Simulation summary

Crystal; Symmetry; Theory; Result
C20H16ClNO; P-1, #2; DFT (r2SCAN); r2SCAN gap without the coupling 1.86 eV
Al2GeLa2S8; Cmc2_1, #36; DFT (r2SCAN); "shear modulus 26.1 GPa; Young's modulus 67.3 GPa; Poisson ratio 0.29; density 3.70 g/cm³; hydrostatic bulk modulus 50.5 GPa; universal anisotropy index 0.45"
InPt2Tb; P6_3/mmc, #194; DFT (r2SCAN); volume 20 Å³/atom
PbCuP2O7; P21/c; r2SCAN+U; "electrons per atom (filled shells, Pb 6s) 1.9; band centre from the valence band top (filled shells, Pb 6s) -4.72 eV; electrons per atom (filled shells, Pb 6p) 0.8; band centre from the valence band top (filled shells, Pb 6p) -3.78 eV; electrons per atom (filled shells, Cu 3d) 9.2; band centre from the valence band top (filled shells, Cu 3d) -3.24 eV"
Ge3MnPt4Sr2; P-4m2, #115; DFT (r2SCAN); "states at the Fermi level per eV per atom of its element (Sr 4d) 0.37; states at the Fermi level per eV per atom of its element (Mn 3d) 0.17; states at the Fermi level per eV per atom of its element (Pt 5d) 0.29; states at the Fermi level per eV per atom of its element (Ge 4s) 0.038; states at the Fermi level per eV per atom of its element (Ge 4p) 0.51"
AgCu2Pt; Cmmm, #65; DFT (r2SCAN); "elastic constant (C11) 245 GPa; elastic constant (C12) 164 GPa; elastic constant (C13) 117 GPa; elastic constant (C22) 184 GPa; elastic constant (C23) 158 GPa; elastic constant (C33) 251 GPa"
Ag2LaY; P4/mmm, #123; DFT (r2SCAN); "interband ε2 (3 eV) 7.2; interband ε2 (5 eV) 5.4"
AlNiTa2; P4mm, #99; DFT (r2SCAN); "states at the Fermi level per eV per atom of its element (Ta 5d) 0.68; states at the Fermi level per eV per atom of its element (Ni 3d) 0.48; states at the Fermi level per eV per atom of its element (Al 3p) 0.14"